Q: What does r²SCAN+rVV10 give for a Pca2_1 Hf₀.₅Zr₀.₅O₂ (001) slab in vacuum (6 cation layers) (polar c axis, alternating Hf and Zr planes, 1 HF adsorbed on each surface per 26 Å² cell, surfaces labeled by the as-cut polarization) (remark: not checked against measurements)?
A: The total energy of the corresponding bulk phase relative to the bulk m-phase (P21/c) is 39.3 meV per cation.

Task: estimate the LDA on r²SCAN+rVV10 geometries result for a t-HfO₂ (101) slab in vacuum (P42/nmc, 5 cation layers) (indexed with a = 3.6 Å, b = 3.6 Å, c = 5.2 Å, coverage of 3 HCl per 45 Å² on each surface) (remark: not checked against measurements).
Answer: total energy of the corresponding bulk phase relative to the bulk m-phase (P21/c) 114.6 meV per cation

Task: estimate the HSE06 on r²SCAN+rVV10 geometries result for a freestanding (001)-oriented nonpolar Pbcn ZrO₂ thin film with a thickness of 6 cation layers (indexed with a = 5.0 Å, b = 5.6 Å, c = 5.2 Å, coverage of 2 H₂O per 28 Å² on each surface) (remark: not checked against measurements).
Answer: total energy of the corresponding bulk phase relative to the bulk m-phase (P21/c) 112.1 meV per cation